compound	case	method	remark	result
freestanding 6-cation-layer (100) slab cleaved from bulk C2/m β-Ga2O3	Miller indices referred to a 12.2 × 3.0 × 5.8 Å cell, 2×1 surface cell, 4 H2O adsorbed per 35 Å² cell on each surface	one-shot HSE06 on r²SCAN+rVV10 orbitals and geometries	the same calculation in r2SCAN+rVV10 missed its lab check	specific surface energy (mean of both faces, relative to the crystal and free H2O at 0 K) -0.47 J/m^2; E_ads per H2O on the clean slab (negative if exothermic) -0.559 eV
a free-standing (001) film of 2 cation layers cut from monoclinic (P21/c) ZrO2	bare	r²SCAN+rVV10	not checked against measurements; it may have no barrier to the lower form; only metastable	specific surface energy (mean of both faces) 2.02 J/m^2; E − E(bulk monoclinic P21/c) 1693.7 meV per cation; ΔE above the lowest-energy configuration found for the same film 361 meV per cation; absolute vacuum-level difference between the two surfaces 0.02 eV
free-standing (110) slab of monoclinic (P21/c) Hf0.5Zr0.5O2 with 12 cation layers	alternating Hf and Zr planes, bare surfaces	one-shot HSE06 on r²SCAN+rVV10 orbitals and geometries	not checked against measurements	specific surface energy (mean of both faces) 1.45 J/m^2; E − E(bulk monoclinic P21/c) 287.3 meV per cation; energy of the parent bulk crystal relative to the bulk monoclinic (P21/c) phase 0.1 meV per cation
a free-standing (111) film of 5 cation layers cut from cubic (fluorite, Fm-3m) CeO2	with 7 H2O taken up on each face per 51 Å² cell	one-shot HSE06 on r²SCAN+rVV10 orbitals and geometries	the same calculation in r2SCAN+rVV10 missed its lab check	specific surface energy (mean of both faces, relative to the crystal and free H2O at 0 K) -0.53 J/m^2; E_ads per H2O on the clean slab (negative if exothermic) -0.605 eV